DFT results

Compound & Space group & Theory & Unit cell dimension a [Å] & Unit-cell parameter c [Å] \\
\hline
InGa3PAs3 & R3m & r2SCAN meta-GGA & 4.044 & 39.83 \\